Calculated properties

crystal  space group  system  functional  remark  result
unsupported 8-cation-layer (101) slab cleaved from ferroelectric o-HfO2 (Pca21)  -  polar direction c, 36 Å² surface cell with 1 H⁺ attached to the negative face and 1 OH⁻ to the positive face  HSE06 on r2SCAN+rVV10 geometries  not checked against measurements; sensitive to the arrangement of H; the k-mesh can miss a band edge  electron affinity χ of the positively poled surface, referenced to the bulk conduction band minimum 1.02 eV; electron affinity χ of the negatively poled surface, referenced to the bulk conduction band minimum 0.74 eV
bare TiN(100) vs. amorphous Al2O3 (7.2 OH nm⁻²)  -  initial uptake of bis(tert-butylimido)bis(dimethylamido)molybdenum after the inhibitor aniline (100 Pa; a layer with a one-molecule gap in each cell wherever it stays), precursor pressure at the surface 10 Pa  transition-state theory on rev-vdW-DF2//r2SCAN+rVV10 (no better than guessing on published processes)  this method missed its lab check on sticking probabilities; first steps on ideal surfaces, not a film's selectivity; one patch of a glass that a learned potential made; the limits are for a further step that takes 1 s or no time; the slab has a lower form; this approach missed its lab check on selectivity; uptake on TiN(100) is rough  lower limit of log10 of the uptake rate on TiN(100) over that on Al2O3 at 250 °C -23.6; lower limit of log10 of the uptake rate on TiN(100) over that on Al2O3 at 350 °C -19.3; upper limit of the common logarithm of the ratio of the uptake rate on the (100) surface of TiN to that on Al2O3 at 250 °C -22.3; upper limit of the common logarithm of the ratio of the uptake rate on the (100) surface of TiN to that on Al2O3 at 350 °C -18.3
Ru(CH3C(CH2)C(CH2)CH2)(CO)3* on Al-terminated RuAl(100)  -  -  rev-vdW-DF2  this method missed its lab check; some starts fell apart, so it may be short-lived  formation energy taking Ru(s), CH4(g), H2O(g) and H2(g) as the reference states 9.06 eV
Al(110) + 1.1 H/nm² (adsorbed on the bare surface)  -  removal of one surface atom as AlH(g), 0.90 nm² surface cell  r2SCAN+rVV10  not checked against measurements; an upper bound  energy required for removal at the least strongly held site found, any ligands being taken from the surface 3.22 eV
hydroxylated (0001) slab of wurtzite ZnO (bridging OH: 5.6 nm⁻²)  -  S atom (in C2H5S; bonded to C, and to 2 Zn of the surface) of the adsorbed product of the step OH* + EtSH → SEt* + H2O, adsorbed at an areal density of 0.92/nm²  PBEsol ΔSCF on r2SCAN+rVV10 geometries  not checked against measurements; the slab has an unscreened polarization field; the product may have lower forms  ΔEB(S 2p3/2) relative to S bound to H and C in C₂H₅SH(g) -3.72 eV
amorphous SiO2 with 4.1 OH per nm²  -  reaction O-H* + HfCl4 → O-HfCl3* + HCl at a full inhibitor layer of CF3COOH (bound by CF3COOH + OH* → C2O2F3* + H2O; 3.4 per nm²), 1.45 nm² cell, gas at 10 Pa  transition-state theory on rev-vdW-DF2//r2SCAN+rVV10  not checked against measurements; one patch of a glass that a learned potential made; the slab has a lower form; with estimated vibrations  Arrhenius activation energy for reaction from the adsorbed state (250 °C) 1.33 eV; log10 of the rate constant from the adsorbed state in s⁻¹ at 250 °C 0.3; log kb (base 10, backward reaction, s⁻¹) at 250 °C 12.6; log10 γ (γ = reaction probability per collision) at 250 °C -12.9
CH3C(CH2)(CH3)N on Al-terminated Al3Ta(110)  -  -  rev-vdW-DF2  this method missed its lab check  ΔEf (vs. CH4(g), NH3(g), H2(g)) 2.36 eV
polar orthorhombic (Pca21) ZrO2 with Ge on 6.25% of the cation sites  -  unstressed, disorder represented by a single Zr30Ge2O64 quasirandom cell  DFT (LDA)  not checked against measurements  average high-frequency dielectric constant ε∞ 5.44
low-density amorphous InGaZnO4 (4.75 g/cm³)  -  O atom (bonded to 2 Ga and 1 Zn; 2.99 Å from the defect) at an O vacancy (charge 0; the missing O was bonded to 1 In, 2 Ga and 1 Zn; nearest metals Ga at 1.6 Å, In at 2.1 Å, Ga at 2.2 Å, Zn at 2.5 Å and Ga at 2.9 Å)  HSE06 on r2SCAN geometries  such values missed their lab check; a learned potential made the glass  ¹⁷O quadrupole coupling constant (C_Q) 5.15 MHz
Ti(OH)4(H2O)2 + C5H9NO2 = Ti(C5H8NO2)(OH)3(H2O) + 2 H2O (aqueous)  -  ligand, in any protonation state: L-prolinate  ωB97M-V/SMD//B3LYP-D4 with 12 explicit outer waters  not checked against measurements, and ωB97M-V/SMD's mean absolute error on binding constants is 1.8 log units  log10(Keq) at T = 25 °C 7.0; standard reaction Gibbs energy at 25 °C -40.2 kJ/mol
gaseous InHFCl⁻  -  doublet, anion of: chlorofluorohydridoindium  ωB97X-D3(BJ)  -  Hirshfeld spin population ρ_spin(F) 0.05; Hirshfeld spin population ρ_spin(Cl) 0.07
the gas-phase ion-pair formation e⁻ + PBr3 → PBr2⁺ + Br⁻ + e⁻  -  -  B2GP-PLYP-D3(BJ)//ωB97X-D3(BJ)  not checked against measurements  Eth (thermochemical, 0 K) 7.69 eV
a Si dangling bond (backed by two N and one O) with P in place of the Si near the interface of SiO2 on Si3N4  -  0.7 Å into the amorphous Si3N4 from interface 2  DFT-r2SCAN  one site in one model; one charge is only metastable; the glass itself may hold the carrier; the same calculation in HSE06 missed its lab check  +1/0 CTL referenced to the VBM of amorphous Si3N4 -0.15 eV
Hf(C3H2O4)(OH)2(H2O)4 + C3H4O4 = Hf(C3H2O4)2(H2O)3 + 3 H2O (aqueous)  -  ligand, in any protonation state: malonate  ωB97M-V/SMD//B3LYP-D4 with 12 explicit outer waters  not checked against measurements, and ωB97M-V/SMD's mean absolute error on binding constants is 1.8 log units  log10(Keq) at T = 25 °C 9.9; standard reaction Gibbs energy at 25 °C -56.3 kJ/mol
Ti(NH3)F* dissociation to Ti(NH3)* + F* on the TiN(100) surface exposing both N and Ti  -  -  rev-vdW-DF2  this method missed its lab check; the top lies below the separated reactants or products  barrier height from the adsorbed reactant to the transition state 0.79 eV
Hf0.5Zr0.5O2 with the monoclinic P21/c structure and 6.25% cationic substitution by Si  -  coherent with the (111) plane of the polar phase at +1% biaxial strain, in its own most stable orientation, one SQS supercell (Hf15Zr15Si2O64)  HSE06 on r2SCAN+rVV10 geometries  not checked against measurements; the monoclinic phase is strongly distorted  theoretical VBM–CBM gap (counting any defect levels) 5.67 eV
(2×1)-reconstructed Si(100) surface with one H per dimer atom, of which 3.4 per nm² are then replaced with Cl  -  recoil ejection of SiCl from the surface, whole SiCl group kicked along the outward surface normal, 3 Si–Si bonds to the surface, group's Si atom 1.96 Å below the topmost atom, 1.18 nm² cell, 0 K  r2SCAN molecular dynamics  this method missed its lab check on differences between elements' cohesive energies; the threshold for a recoil of one of its atoms alone could be quite different  Eth for recoil ejection 9.70 eV; ratio of threshold recoil energy to frozen-atom removal energy 1.54
CH2NCH adsorbed on Si-terminated tetragonal WSi2(112)  -  -  optB88-vdW//rev-vdW-DF2  the same calculation in rev-vdW-DF2 missed its lab check  ΔEf (vs. CH4(g), NH3(g), H2(g)) 2.21 eV
copper  Fm-3m, cubic  freestanding 0.21-nm-thick (111)-oriented thin film, thickness 1 ML, temperature 300 K, current direction [10-1]  RPBE on rescaled r2SCAN geometries  not checked against measurements  width-normalized ballistic conductance 3.47 G₀/nm; ballistic electrical conductance divided by cross-section area 1.27 ×10¹⁵ S/m²; (G_bal/A)/(G_bal/A)_bulk 1.13; fraction of bulk conductivity at the same constant scattering time 1.28
single W adatom on Ru(0001) with 0.25 ML Co substituted into the top layer  -  -  r2SCAN+rVV10  this method missed its lab check on metal adatoms; the added element's arrangement is assumed  energy of adsorption from the free atom (negative for stable adsorption) -6.889 eV
second transition state in the aqueous cleavage of the Si-Si bond of Si(BH3⁻)(SiH3)(OH)-SiH3 (a cluster model of silicon with boron) by water  -  3 further explicit waters, in pure water, direct path with no adduct; at this point: 2 H transfers  B3LYP-D4/C-PCM  -  Si(central)–Si(leaving) bond length 4.355 Å; imaginary frequency magnitude 670 1/cm
β-Si3N4(0001) functionalized with NH2 at 6.0/nm² and NH at 6.0/nm²  -  band of the skeletal bend at CH bonded to two C and Hf (the lower in wavenumber of 2 such; 2 modes per cell) at the reacting site after the step N-H* + HfCp(NMe2)3 → N-Hf(C5H5)(NMe2)2* + HNMe2, cell area 1.5 nm²  r2SCAN+rVV10  such values missed their lab check in r2SCAN+rVV10; the product may have lower forms  position of the band's lowest-lying mode in the harmonic approximation 631 1/cm; harmonic vibrational frequency of the band's highest mode 635 1/cm
amorphous SiCN:H dielectric whose H atomic fraction is 39% (represented by Si36N22C28H54)  -  reaction Si-C + H2O → Si-OH + H-C of one molecule with one Si-C bond, r(Si–C) = 1.91 Å, one bond selected for low ETS, attacked Si CN = 1 (N) + 3 (C), leaving C CN = 4 (Si), θ(Si–C–Si) = 99°/102°/108° to this bond  transition-state theory on r2SCAN+rVV10  not checked against measurements; the glass is a bond-switching model; other bonds change too; the highest of 3 saddles; rough, as the saddle's unstable mode wasn't resolved; no tunnelling or back reaction  log10 of the pre-exponential factor in s⁻¹ at 900 °C, including the zero-point contribution 11.3
hydrogenated amorphous carbon (a-C:H, 36 at.% H, C96H54 cell)  -  one NH3 molecule, passing through the 27-membered carbon ring at one cell's bottleneck, centered 1.45 Å from the nearest atom of the glass before gas insertion, closest approach H to H 1.68 Å  r2SCAN on r2SCAN+rVV10 geometries  not checked against measurements; the glass is a bond-switching model; for the intact gas, which may also react with the glass  ETS − E_gas for permeation (TS: highest point of the easiest path through the glass, gas: free-gas reference state) 1.81 eV; overall diffusion barrier along the optimal minimum-energy path (MEP) through the glass, referenced to the lowest-energy site 1.61 eV